Calculated properties

Compound, System, Functional, Remark, Result
nitrided SiO₂ film on a 4H-SiC(112̄0) substrate, C atom (bonded to 1 H at 1.08 Å and 3 Si at 1.86 to 1.87 Å; bonded to the added H; 3.9 Å into the 4H-SiC from the interface) at a Si vacancy with added 4 H (charge 0; 1.9 Å into the 4H-SiC from the interface) in a stack, HSE06 ΔSCF, atoms' shifts narrowly missed their lab check; one small model of the interface, core-level C 1s binding-energy shift (relative to the same atom without the defect) -0.01 eV
bare Ru(0001) surface, "C atom (in C6H5S; bonded to H and 2 C) of reacted PhSH (split into C6H5S (on Ru) and H (on Ru)), coverage 0.99 × 10¹⁴ cm⁻²", PBEsol ΔSCF on r2SCAN+rVV10 geometries, not checked against measurements; other products may be lower, "core-level C 1s binding-energy shift (relative to C bonded to H and 2 C in gaseous PhSH, 1.39 and 1.40 Å from its heavy neighbours, after adding the adsorbate-free surface's work function) -0.58 eV"